Relaxed structures from a DFT study of Be on Ga's site at the As core of the Frank partial of vacancy type in GaAs (F-43m)

They can include metastable forms and reference structures, such as a clean host or a free molecule. Learned potentials proposed many of the starting structures, and made any amorphous part.

The defect in the dipole's cell (As308BeGa307, charge -1), relaxed in r2SCAN:
616
Lattice="21.3215 -21.2769 -1.8854 20.0624 21.2769 1.9412 0 0 16.0337" pbc="T T T"
As 23.972 -11.878 0.05
Ga 26.291 -11.043 0.028
As 26.292 -8.583 0.033
Ga 28.54 -7.616 0.008
As 33.07 -7.458 0.031
Ga 7.866 -6.625 0.043
As 28.513 -5.206 0.022
Ga 24.008 -4.543 0.041
As 7.914 -4.167 0.031
Ga 30.556 -3.881 0.035
As 35.281 -3.736 0.049
Ga 10.269 -3.566 -0.039
Ga 3.361 -2.951 0.03
As 24.101 -2.108 0.039
Ga 29.544 -1.698 0.035
Ga 26.364 -1.223 0.022
As 3.51 -0.47 0.042
As 37.713 -0.355 0.049
As 19.11 -18.344 0.091
Ga 21.5 -17.584 0.092
As 21.587 -15.119 0.072
Ga 23.948 -14.344 0.057
Ga 16.947 -14.101 0.077
As 17.001 -11.635 0.07
Ga 19.348 -10.949 0.065
Ga 12.428 -10.397 0.078
As 19.379 -8.499 0.063
As 12.444 -7.944 0.09
Ga 21.701 -7.754 0.053
Ga 14.811 -7.384 0.06
Ga 35.273 -6.265 0.051
As 21.708 -5.308 0.053
As 14.842 -4.954 0.062
Ga 17.187 -4.326 0.067
Ga 37.641 -2.852 0.055
As 17.241 -1.907 0.09
Ga 19.554 -1.172 0.068
Ga 12.619 -0.603 0.092
Ga 14.941 2.114 0.215
As 12.592 1.739 0.874
Ga 9.471 7.558 1.777
As 7.245 -0.625 1.903
As 7.364 6.175 1.935
As 14.086 7.648 1.922
As 9.534 10.021 1.874
As 16.305 11.023 1.949
Ga 11.683 11.328 1.91
Ga 27.467 -14.298 2.028
As 27.476 -11.792 2.039
Ga 29.688 -10.628 2.013
As 29.762 -8.162 2.031
Ga 25.152 -7.767 2.04
Ga 31.893 -6.787 2.039
As 25.151 -5.315 2.042
Ga 27.411 -4.387 2.027
As 31.89 -4.275 2.04
As 4.52 -3.827 2.03
Ga 6.908 -3.112 2.021
Ga 34.056 -2.936 2.047
As 27.728 -1.954 2.03
Ga 22.992 -1.248 2.048
As 34.067 -0.305 2.04
Ga 4.878 0.297 2.003
Ga 31.876 0.994 2.03
As 22.987 1.18 2.044
Ga 25.294 1.955 2.032
As 4.989 2.81 2.006
As 32.156 3.478 2.021
Ga 7.409 3.588 1.971
Ga 34.542 4.032 2.024
As 25.299 4.362 2.023
As 18.533 4.523 2.042
Ga 27.645 4.93 2.02
Ga 20.82 5.304 2.025
As 34.652 6.52 2.013
As 27.723 7.363 2.005
As 20.843 7.743 1.992
Ga 30.102 7.869 2.007
Ga 23.156 8.483 1.996
Ga 16.329 8.579 1.962
As 30.123 10.325 1.999
As 23.186 10.926 1.982
Ga 25.526 11.611 1.988
Ga 18.61 11.865 1.964
As 25.564 14.056 1.977
As 18.637 14.322 1.954
Ga 20.979 15.107 1.966
As 21.049 17.565 1.958
As 22.689 -18.409 2.1
Ga 17.941 -17.492 2.093
As 25.124 -15.153 2.065
As 18.065 -15.012 2.081
Ga 20.428 -14.28 2.077
As 20.481 -11.815 2.068
As 13.546 -11.333 2.071
Ga 22.818 -11.047 2.056
Ga 15.899 -10.714 2.074
As 22.842 -8.588 2.054
As 15.921 -8.264 2.074
As 8.957 -7.562 2.053
Ga 18.268 -7.621 2.068
Ga 11.304 -6.95 2.062
As 18.293 -5.184 2.071
As 11.316 -4.471 2.06
Ga 20.606 -4.453 2.06
Ga 13.722 -4.106 2.067
As 20.686 -2.016 2.062
As 13.691 -1.711 2.064
Ga 16.068 -1.074 2.077
Ga 38.958 0.453 2.051
As 16.25 1.317 2.09
Ga 18.515 2.093 2.062
Ga 13.975 5.252 2.122
As 11.553 4.733 2.522
As 12.738 1.496 3.389
As 10.844 6.874 3.659
Ga 12.889 8.271 3.903
As 12.889 10.707 3.922
As 15.148 14.247 3.943
As 17.505 17.598 3.948
As 19.975 20.876 3.947
Ga 26.279 -11.043 4.044
As 26.284 -8.582 4.047
As 12.446 -7.932 4.043
Ga 28.516 -7.584 4.027
As 33.075 -7.47 4.042
As 28.499 -5.184 4.038
Ga 24.012 -4.545 4.049
Ga 30.555 -3.879 4.041
As 35.281 -3.737 4.049
Ga 3.363 -2.954 4.021
Ga 29.542 -1.697 4.018
Ga 26.367 -1.229 4.045
As 3.523 -0.473 3.982
Ga 1.182 0.393 3.99
As 30.535 0.501 4.039
Ga 35.363 0.515 4.036
As 26.398 1.152 4.046
Ga 21.857 2.019 4.049
Ga 15.031 2.11 4.026
As 8.549 2.605 4.034
As 35.619 3.048 4.032
Ga 3.765 3.642 3.985
As 28.735 4.119 4.043
As 21.912 4.453 4.036
Ga 31.123 4.482 4.038
Ga 24.218 5.194 4.042
Ga 17.423 5.345 4.044
As 31.21 6.94 4.017
Ga 33.575 7.484 4.02
As 24.27 7.624 4.001
As 17.435 7.779 3.986
Ga 26.61 8.28 3.987
Ga 19.731 8.587 3.997
As 26.641 10.713 3.986
As 19.748 11.035 3.975
Ga 29.015 11.258 4
Ga 15.127 11.768 3.951
Ga 22.074 11.802 3.983
As 22.124 14.257 3.972
Ga 24.479 14.981 3.981
Ga 17.466 15.129 3.956
Ga 19.876 18.399 3.956
As 19.111 -18.345 4.101
Ga 21.502 -17.587 4.104
As 21.585 -15.122 4.084
Ga 23.943 -14.347 4.072
Ga 16.946 -14.107 4.083
As 23.964 -11.88 4.063
As 17.002 -11.641 4.075
Ga 19.349 -10.951 4.073
Ga 12.435 -10.385 4.059
As 19.38 -8.5 4.07
Ga 21.704 -7.756 4.06
Ga 14.81 -7.366 4.084
Ga 7.858 -6.622 4.055
Ga 35.275 -6.266 4.057
As 21.711 -5.31 4.061
As 14.835 -4.93 4.092
Ga 17.185 -4.322 4.076
As 7.898 -4.152 4.051
Ga 37.641 -2.851 4.062
As 24.103 -2.111 4.054
As 17.239 -1.903 4.063
Ga 19.552 -1.166 4.055
Ga 12.7 -0.792 4.133
As 37.712 -0.354 4.053
Ga 8.226 0.095 4.084
As 19.558 1.265 4.091
As 15.162 4.504 4.082
Ga 10.268 -3.639 4.173
Ga 11.016 3.091 4.248
As 10.345 -1.222 4.807
Ga 28.613 1.829 4.8
Ga 9.559 7.319 5.784
As 9.598 9.872 5.832
As 7.349 6.141 5.899
As 13.99 7.523 5.937
Ga 11.683 11.306 5.924
Ga 27.499 -14.318 6.047
As 27.49 -11.808 6.036
Ga 29.717 -10.671 5.957
As 29.774 -8.19 6.004
Ga 31.891 -6.784 6.038
Ga 27.409 -4.378 6.046
As 31.89 -4.269 6.046
As 4.472 -3.847 6.039
As 27.746 -1.949 6.046
As 34.128 -0.335 6.049
Ga 4.672 0.331 6.023
Ga 31.935 0.874 6.04
Ga 25.221 1.914 6.04
As 4.956 2.816 5.998
As 32.154 3.414 6.03
Ga 7.383 3.588 6.008
Ga 34.528 4.023 6.035
As 25.34 4.344 6.028
Ga 27.67 5.064 6.025
Ga 20.803 5.293 6.041
As 34.649 6.511 6.026
As 27.709 7.461 6.012
As 20.855 7.735 5.998
Ga 30.105 7.889 6.015
Ga 16.245 8.514 5.98
Ga 23.166 8.484 6.003
As 30.131 10.34 6.007
As 23.188 10.925 5.989
As 16.281 10.978 5.961
Ga 25.532 11.591 5.996
Ga 18.59 11.844 5.974
As 25.563 14.043 5.988
As 18.628 14.307 5.963
Ga 20.972 15.099 5.971
As 21.049 17.56 5.961
As 22.696 -18.408 6.115
Ga 17.94 -17.491 6.102
As 25.14 -15.152 6.075
As 18.062 -15.011 6.09
Ga 20.424 -14.279 6.086
As 20.479 -11.815 6.078
As 13.536 -11.312 6.077
Ga 22.815 -11.045 6.067
Ga 15.897 -10.727 6.079
As 22.841 -8.585 6.065
As 15.923 -8.283 6.076
Ga 25.15 -7.763 6.052
As 8.971 -7.567 6.059
Ga 18.267 -7.626 6.075
Ga 11.357 -7.088 6.077
As 25.151 -5.311 6.054
As 18.289 -5.191 6.077
As 11.408 -4.662 6.083
Ga 20.602 -4.459 6.066
Ga 13.742 -4.01 6.101
Ga 6.841 -3.162 6.057
Ga 34.072 -2.951 6.054
As 20.657 -2.025 6.067
As 13.852 -1.567 6.141
Ga 22.968 -1.259 6.055
Ga 16.2 -1.034 6.088
As 6.933 -0.634 6.063
Ga 38.968 0.45 6.058
As 22.942 1.169 6.051
As 16.052 1.369 6.132
Ga 18.383 2.109 6.079
As 18.503 4.536 6.068
Ga 13.892 5.073 6.071
As 12.104 3.431 6.38
As 10.38 -1.188 7.337
Ga 28.613 1.831 7.273
As 10.703 6.857 7.844
Ga 12.826 8.196 7.935
As 12.873 10.66 7.935
Ga 26.291 -11.044 8.046
As 26.292 -8.584 8.05
Ga 28.54 -7.616 8.025
As 33.07 -7.457 8.049
As 28.513 -5.207 8.039
As 7.913 -4.165 8.048
Ga 10.278 -3.615 7.986
Ga 3.359 -2.955 8.046
Ga 26.363 -1.224 8.039
Ga 8.328 0.202 7.961
Ga 1.169 0.395 8.034
As 30.533 0.501 8.038
As 26.398 1.157 8.034
As 8.584 2.817 8.045
As 35.619 3.045 8.039
Ga 3.777 3.646 8.005
As 28.735 4.126 8.012
As 21.92 4.451 8.04
Ga 31.124 4.484 8.018
Ga 24.223 5.193 8.015
As 31.21 6.942 8.018
Ga 33.571 7.499 8.024
As 24.268 7.623 8.013
As 17.444 7.779 7.981
Ga 26.608 8.277 8.033
Ga 19.737 8.584 7.992
As 26.638 10.709 8.012
As 19.748 11.031 7.98
Ga 29.009 11.256 8.009
Ga 15.108 11.755 7.957
Ga 22.072 11.795 7.99
As 15.142 14.242 7.951
As 22.112 14.249 7.98
Ga 24.462 14.963 7.986
Ga 17.463 15.127 7.963
As 17.507 17.599 7.955
Ga 19.884 18.402 7.963
As 20.003 20.88 7.952
As 19.11 -18.344 8.108
Ga 21.501 -17.584 8.113
As 21.587 -15.119 8.09
Ga 23.947 -14.343 8.079
Ga 16.948 -14.101 8.094
As 23.972 -11.878 8.067
As 17.001 -11.635 8.087
Ga 19.348 -10.949 8.082
Ga 12.429 -10.398 8.095
As 19.379 -8.499 8.08
As 12.444 -7.945 8.108
Ga 21.701 -7.754 8.07
Ga 14.813 -7.387 8.077
Ga 7.866 -6.632 8.06
Ga 35.274 -6.264 8.068
As 21.708 -5.308 8.07
As 14.845 -4.957 8.079
Ga 24.008 -4.543 8.058
Ga 17.189 -4.327 8.084
Ga 30.556 -3.882 8.052
As 35.282 -3.736 8.066
Ga 37.642 -2.852 8.072
As 24.1 -2.108 8.056
As 17.242 -1.908 8.107
Ga 29.543 -1.699 8.052
Ga 19.555 -1.172 8.086
Ga 12.698 -0.599 8.112
As 3.503 -0.472 8.057
As 37.716 -0.355 8.065
Ga 35.365 0.513 8.061
As 19.565 1.259 8.053
Ga 21.861 2.017 8.056
As 15.106 4.52 8.116
Ga 17.381 5.348 8.079
Ga 14.95 2.115 8.233
Ga 10.728 4.345 8.161
As 12.599 1.732 8.89
Ga 9.471 7.562 9.805
As 14.089 7.652 9.94
As 9.533 10.024 9.893
Ga 11.684 11.329 9.929
Ga 29.688 -10.627 10.034
As 29.762 -8.162 10.048
Ga 27.41 -4.386 10.043
As 27.727 -1.954 10.047
Ga 4.819 0.311 10.041
Ga 31.876 0.994 10.047
Ga 25.294 1.955 10.049
As 4.973 2.815 10.028
As 32.157 3.478 10.038
Ga 7.383 3.595 10.044
Ga 34.542 4.032 10.04
As 25.299 4.362 10.039
Ga 27.645 4.93 10.036
Ga 20.821 5.304 10.042
As 7.36 6.178 9.956
As 34.652 6.52 10.03
As 27.723 7.363 10.021
As 20.843 7.743 10.009
Ga 30.102 7.87 10.024
Ga 23.157 8.483 10.013
Ga 16.333 8.581 9.979
As 30.123 10.326 10.016
As 23.187 10.926 9.999
As 16.306 11.024 9.966
Ga 25.527 11.61 10.005
Ga 18.611 11.866 9.981
As 25.563 14.056 9.994
As 18.637 14.322 9.971
Ga 20.978 15.106 9.982
As 21.048 17.565 9.975
As 22.689 -18.409 10.121
Ga 17.941 -17.492 10.111
As 25.124 -15.153 10.086
As 18.065 -15.012 10.098
Ga 20.428 -14.28 10.095
Ga 27.467 -14.298 10.058
As 20.481 -11.815 10.085
As 27.476 -11.792 10.057
As 13.546 -11.333 10.089
Ga 22.818 -11.047 10.074
Ga 15.899 -10.714 10.091
As 22.842 -8.588 10.071
As 15.921 -8.264 10.093
Ga 25.152 -7.767 10.057
As 8.956 -7.559 10.074
Ga 18.268 -7.621 10.085
Ga 11.306 -6.955 10.083
Ga 31.893 -6.787 10.057
As 25.151 -5.315 10.059
As 18.293 -5.184 10.09
As 11.32 -4.474 10.092
Ga 20.606 -4.453 10.077
As 31.89 -4.275 10.057
Ga 13.728 -4.112 10.085
As 4.508 -3.833 10.05
Ga 6.899 -3.159 10.056
Ga 34.057 -2.936 10.064
As 20.685 -2.016 10.08
As 13.699 -1.718 10.099
Ga 22.991 -1.248 10.066
Ga 16.075 -1.076 10.101
As 7.177 -0.648 10.054
As 34.068 -0.305 10.057
Ga 38.96 0.452 10.069
As 22.987 1.18 10.061
As 16.253 1.316 10.11
Ga 18.518 2.093 10.079
As 18.534 4.524 10.06
Ga 13.988 5.257 10.143
As 11.566 4.739 10.554
As 12.741 1.492 11.403
As 10.845 6.878 11.683
Ga 12.891 8.274 11.922
As 12.889 10.709 11.94
Ga 28.515 -7.583 12.045
Ga 29.542 -1.696 12.036
As 3.521 -0.475 12.031
Ga 1.181 0.393 12.018
Ga 15.033 2.11 12.045
As 35.619 3.048 12.049
Ga 3.766 3.643 12.024
As 31.21 6.94 12.034
Ga 33.575 7.484 12.037
As 24.27 7.624 12.018
As 17.435 7.778 12.003
Ga 26.61 8.28 12.004
Ga 19.731 8.586 12.014
As 26.641 10.713 12.003
As 19.747 11.035 11.992
Ga 29.015 11.259 12.018
Ga 15.128 11.769 11.969
Ga 22.074 11.799 12
As 15.148 14.248 11.96
As 22.121 14.255 11.99
Ga 24.475 14.974 12.001
Ga 17.467 15.129 11.973
As 17.505 17.598 11.965
Ga 19.877 18.4 11.975
As 19.979 20.876 11.969
As 19.111 -18.345 12.119
Ga 21.502 -17.588 12.125
As 21.585 -15.122 12.102
Ga 23.944 -14.347 12.094
Ga 16.946 -14.106 12.1
As 23.964 -11.88 12.08
As 17.002 -11.641 12.092
Ga 19.348 -10.951 12.09
Ga 26.279 -11.042 12.062
Ga 12.435 -10.384 12.078
As 26.283 -8.58 12.063
As 19.38 -8.5 12.087
As 12.445 -7.931 12.065
Ga 21.704 -7.756 12.077
As 33.075 -7.471 12.059
Ga 14.81 -7.365 12.103
Ga 7.858 -6.62 12.079
Ga 35.275 -6.266 12.074
As 21.711 -5.31 12.078
As 28.499 -5.184 12.055
As 14.834 -4.929 12.114
Ga 24.012 -4.545 12.066
Ga 17.184 -4.323 12.095
As 7.896 -4.15 12.091
Ga 30.555 -3.878 12.058
As 35.282 -3.737 12.066
Ga 3.363 -2.956 12.05
Ga 37.641 -2.851 12.08
As 24.103 -2.111 12.07
As 17.237 -1.904 12.089
Ga 19.551 -1.166 12.075
Ga 26.367 -1.229 12.062
As 37.713 -0.354 12.071
As 30.535 0.501 12.056
Ga 35.363 0.515 12.053
As 26.398 1.152 12.063
As 19.558 1.265 12.109
Ga 21.857 2.019 12.067
As 8.549 2.607 12.073
As 28.735 4.12 12.06
As 15.164 4.503 12.105
As 21.912 4.453 12.054
Ga 31.123 4.482 12.054
Ga 24.218 5.194 12.059
Ga 17.424 5.344 12.063
Ga 10.264 -3.626 12.203
Ga 12.69 -0.792 12.164
Ga 8.232 0.1 12.212
Ga 11.019 3.081 12.268
Ga 28.613 1.829 12.816
As 10.342 -1.216 12.863
Ga 9.557 7.319 13.816
As 7.353 6.137 13.921
As 9.6 9.872 13.851
Ga 11.683 11.306 13.943
Ga 29.717 -10.67 13.975
As 29.774 -8.189 14.021
As 4.973 2.811 14.02
As 32.153 3.414 14.047
As 25.341 4.344 14.045
Ga 27.67 5.064 14.042
As 34.649 6.511 14.043
As 13.989 7.522 13.955
As 27.709 7.461 14.029
As 20.855 7.735 14.015
Ga 30.105 7.889 14.032
Ga 16.243 8.514 13.997
Ga 23.166 8.484 14.02
As 30.131 10.341 14.024
As 23.188 10.925 14.006
As 16.281 10.978 13.979
Ga 25.532 11.592 14.014
Ga 18.589 11.844 13.992
As 25.563 14.043 14.008
As 18.628 14.307 13.98
Ga 20.971 15.099 13.99
As 21.048 17.56 13.98
As 22.7 -18.409 14.131
Ga 17.939 -17.491 14.119
As 25.143 -15.156 14.092
As 18.061 -15.01 14.107
Ga 20.424 -14.279 14.103
Ga 27.502 -14.316 14.064
As 20.479 -11.814 14.095
As 27.49 -11.806 14.053
As 13.536 -11.312 14.095
Ga 22.815 -11.044 14.084
Ga 15.897 -10.727 14.096
As 22.841 -8.585 14.082
As 15.923 -8.282 14.094
Ga 25.15 -7.762 14.069
As 8.971 -7.569 14.079
Ga 18.267 -7.626 14.092
Ga 11.354 -7.078 14.096
Ga 31.891 -6.784 14.055
As 25.151 -5.311 14.071
As 18.288 -5.191 14.095
As 11.402 -4.654 14.11
Ga 20.601 -4.459 14.083
Ga 27.409 -4.378 14.063
As 31.889 -4.269 14.063
Ga 13.735 -4.002 14.119
As 4.482 -3.842 14.06
Ga 6.846 -3.114 14.093
Ga 34.071 -2.951 14.071
As 20.658 -2.025 14.085
As 27.746 -1.949 14.063
Ga 22.969 -1.258 14.072
Ga 16.185 -1.034 14.11
As 34.128 -0.336 14.066
Ga 4.725 0.316 14.059
Ga 38.967 0.45 14.076
Ga 31.935 0.874 14.057
As 22.942 1.169 14.068
Ga 25.221 1.914 14.056
Ga 18.381 2.108 14.097
Ga 7.411 3.58 14.082
Ga 34.527 4.023 14.051
As 18.503 4.535 14.087
Ga 13.885 5.072 14.09
Ga 20.803 5.293 14.059
As 13.836 -1.56 14.175
As 6.992 -0.607 14.213
As 16.05 1.369 14.151
As 12.094 3.438 14.398
Ga 28.613 1.831 15.29
As 10.28 -1.136 15.396
As 10.705 6.826 15.862
Be 8.318 0.09 15.96
Ga 3.787 3.638 16.021
As 28.735 4.126 16.029
Ga 31.124 4.484 16.035
Ga 24.223 5.193 16.032
As 31.21 6.942 16.035
Ga 33.571 7.499 16.041
As 24.268 7.623 16.03
As 17.443 7.778 15.998
Ga 12.815 8.185 15.952
Ga 26.608 8.277 16.05
Ga 19.736 8.584 16.009
As 12.871 10.653 15.952
As 26.638 10.709 16.029
As 19.748 11.032 15.997
Ga 29.01 11.256 16.026
Ga 15.105 11.752 15.974
Ga 22.073 11.797 16.007
As 15.141 14.24 15.968
As 22.115 14.251 15.997
Ga 24.465 14.97 16.006
Ga 17.462 15.126 15.98
As 17.506 17.599 15.972
Ga 19.883 18.402 15.983
As 20.001 20.879 15.975
Ga 1.177 0.394 16.052
As 30.533 0.501 16.055
Ga 35.363 0.513 16.078
As 26.399 1.157 16.051
As 19.564 1.259 16.07
Ga 21.86 2.017 16.073
As 8.604 2.699 16.063
As 35.618 3.045 16.056
As 15.103 4.518 16.132
As 21.92 4.451 16.057
Ga 17.377 5.347 16.096
Ga 10.651 4.282 16.171
